First-principles data

PBE run on Ta2GaC MAX phase (P6_3/mmc, no. 194), -0.5% uniaxial deformation along [0001] finished: average strain perpendicular to the loading direction = 0.178 %
PBE run on intermetallic CoAgAl (I4mm, no. 107), -1.6% uniaxial deformation along [001] finished: average strain perpendicular to the loading direction = 0.602 %
PBEsol run on 2H-Si0.5Ge0.5, -1.2% uniaxial deformation along [11-20] finished: average strain perpendicular to the loading direction = 0.218 %
PBE run on ordered Mg0.5Cd0.25Zn0.25O (P4/mmm, no. 123), -2% uniaxial deformation along [110] finished: average strain perpendicular to the loading direction = 0.558 %
PBE run on Mg6ZnO7 (magnesium zinc oxide) (R-3m, no. 166), +1.6% uniaxial deformation along [0001] finished: average strain perpendicular to the loading direction = -0.250 %
PBEsol run on HfNbP2 (hafnium niobium phosphide) (P-6m2, no. 187), +1.5% uniaxial deformation along [1-100] finished: average strain perpendicular to the loading direction = -0.449 %
PBEsol run on intermetallic Lu2CoIn3 (P6_3/mmc, no. 194), -1.2% uniaxial deformation along [0001] finished: average strain perpendicular to the loading direction = 0.294 %
PBE run on intermetallic FePtNi6 (P4/mmm, no. 123), +0.75% uniaxial deformation along [001] finished: average strain perpendicular to the loading direction = -0.268 %
PBEsol run on ordered Ge0.75Si0.25 (P3m1, no. 156), +1.2% uniaxial deformation along [11-20] finished: average strain perpendicular to the loading direction = -0.265 %
LDA run on ordered LiTa0.5Nb0.5O3 (R-3, no. 148), +1.6% uniaxial deformation along [0001] finished: average strain perpendicular to the loading direction = -0.507 %
PBEsol run on Cu2Sc2S3Se (C2), -1% uniaxial strain along [100] (remark: doubtful) finished: average strain perpendicular to the loading direction = 0.514 %
r2SCAN run on indium nitride (InN), +0.75% uniaxial deformation along [1-100] finished: average strain perpendicular to the loading direction = -0.237 %